Calculated properties

[AM05] L12 Fe3Al (space group Pm-3m), spins alternating (111) planes (remark: doubtful: it includes the strain energy of another functional's geometry): energy relative to the ferromagnetic start = 154.3 meV per Fe atom
[DFT (PBEsol)] MgZn2-type ScFe₂, spin-paired calculation (remark: doubtful): energy relative to the ferromagnetic start = 88.61 meV per Fe atom
[LAK] wolframite-type FeWO₄, ↑↓↑↓ spin stacking of (001) planes (remark: doubtful: it includes the strain energy of another functional's geometry): energy relative to the ferromagnetic start = 98.68 meV per Fe atom
[WC] ScTa₃Fe₈ (space group #156), spin-paired calculation (remark: doubtful: it includes the strain energy of another functional's geometry): energy relative to the ferromagnetic start = 56.11 meV per Fe atom
[DFT (PBE)] FePt (space group R-3m), no spin (remark: doubtful: it includes the strain energy of another functional's geometry): energy relative to the ferromagnetic start = 647.0 meV per Fe atom
[LAK] α-FeSO4 (space group Cmcm), no spin (remark: doubtful: it includes the strain energy of another functional's geometry): energy relative to the ferromagnetic start = 1596 meV per Fe atom
[SCAN] Fe₆GaSn (space group #187), ↑↓↑↓ spin stacking of (0001) planes (remark: doubtful: it includes the strain energy of another functional's geometry): energy relative to the ferromagnetic start = 242.8 meV per Fe atom
[PBEsol+U] tapiolite FeTa₂O₆, ↑↓↑↓ spin stacking of (001) planes (remark: doubtful: it includes the strain energy of another functional's geometry): energy relative to the ferromagnetic start = 2.83 meV per Fe atom
[PBEsol+U] Pb₂FeNbO₆ (space group #25), ↑↓↑↓ spin stacking of (100) planes (remark: doubtful: it includes the strain energy of another functional's geometry): energy relative to the ferromagnetic start = -150.5 meV per Fe atom
[DFT (PBEsol)] NaLiFe₂F₆ (space group #38), spin-paired calculation: energy relative to the ferromagnetic start = 1263 meV per Fe atom
[WC] Na₄FeO₃ (space group #9), ↑↓↑↓ spin stacking of (001) planes (remark: doubtful: it includes the strain energy of another functional's geometry): energy relative to the ferromagnetic start = -11.44 meV per Fe atom
[PBE+U] NaFeF₃ (space group #63), ↑↓↑↓ spin stacking of (001) planes (remark: doubtful: it includes the strain energy of another functional's geometry): energy relative to the ferromagnetic start = 19.34 meV per Fe atom
[DFT (PBE)] L12 PdFe₃, spin-paired calculation (remark: doubtful): energy relative to the ferromagnetic start = 359.6 meV per Fe atom
[DFT (LDA)] YTaFe₄ (space group #187), spin-paired calculation (remark: doubtful: it includes the strain energy of another functional's geometry): energy relative to the ferromagnetic start = -28.66 meV per Fe atom
[DFT (r2SCAN)] spinel ZnFe2O4 (space group Fd-3m), no spin (remark: doubtful: it includes the strain energy of another functional's geometry): energy relative to the ferromagnetic start = 955.3 meV per Fe atom
[DFT (PBE)] L10 FePd (space group #123), spin-paired calculation (remark: doubtful: it includes the strain energy of another functional's geometry): energy relative to the ferromagnetic start = 874.6 meV per Fe atom
[DFT (PBE)] TaFeGe (space group #189), spin-paired calculation (remark: doubtful: it includes the strain energy of another functional's geometry): energy relative to the ferromagnetic start = -0.01 meV per Fe atom
[LAK] Sr₂Fe₂OS₂F₂ (space group #139), ↑↓↑↓ spin stacking of (101) planes (remark: doubtful: it includes the strain energy of another functional's geometry): energy relative to the ferromagnetic start = 34.22 meV per Fe atom
[DFT (PBEsol)] Fe2BiAsO6 (space group R3), spins alternating (10-11) planes (remark: doubtful): energy relative to the ferromagnetic start = -178.5 meV per Fe atom
[DFT (PBE)] Fe₂TeO₆ (space group #136), spin-paired calculation (remark: doubtful: it includes the strain energy of another functional's geometry): energy relative to the ferromagnetic start = 202.5 meV per Fe atom
[revPBE] D019 Fe3Sn (space group P63/mmc), no spin (remark: doubtful: it includes the strain energy of another functional's geometry): energy relative to the ferromagnetic start = 524.0 meV per Fe atom
[DFT (r2SCAN)] Fe₂SiP (space group #26), spin-paired calculation (remark: doubtful: it includes the strain energy of another functional's geometry): energy relative to the ferromagnetic start = 35.92 meV per Fe atom
[DFT (PBE)] Fe₃Se₄ (space group #12), spin-paired calculation (remark: doubtful: it includes the strain energy of another functional's geometry): energy relative to the ferromagnetic start = 38.57 meV per Fe atom
[WC] FeSb (space group #194), ↑↓↑↓ spin stacking of (0001) planes (remark: doubtful: it includes the strain energy of another functional's geometry): energy relative to the ferromagnetic start = 108.8 meV per Fe atom
[DFT (PBEsol)] Zr2Fe3Ge (space group P63/mmc), spins alternating (0001) planes (remark: doubtful: it includes the strain energy of another functional's geometry): energy relative to the ferromagnetic start = 9.69 meV per Fe atom
[PBE+U] brunogeierite (GeFe₂O₄), spin-paired calculation (remark: doubtful: it includes the strain energy of another functional's geometry): energy relative to the ferromagnetic start = 2174 meV per Fe atom
[PBE+rVV10L+U] BaFeF₄ (space group #36), spin-paired calculation (remark: doubtful: it includes the strain energy of another functional's geometry): energy relative to the ferromagnetic start = 2177 meV per Fe atom
[DFT (PBE)] SrFe₂P₄O₁₄ (space group #2), spin-paired calculation: energy relative to the ferromagnetic start = 1084 meV per Fe atom
[rVV10] TlFeO₃ (space group #167), ↑↓↑↓ spin stacking of (0001) planes (remark: doubtful: it includes the strain energy of another functional's geometry): energy relative to the ferromagnetic start = 92.74 meV per Fe atom
[DFT (PBEsol)] Fe₃GaC (space group #221), ↑↓↑↓ spin stacking of (111) planes (remark: doubtful: it includes the strain energy of another functional's geometry): energy relative to the ferromagnetic start = 44.86 meV per Fe atom
[vdW-DF] Pb2FeTaO6 (space group Fm-3m), no spin (remark: doubtful: it includes the strain energy of another functional's geometry): energy relative to the ferromagnetic start = 901.8 meV per Fe atom
[LAK] BaLaFe₂O₆ (space group #225), spin-paired calculation (remark: doubtful: it includes the strain energy of another functional's geometry): energy relative to the ferromagnetic start = 1838 meV per Fe atom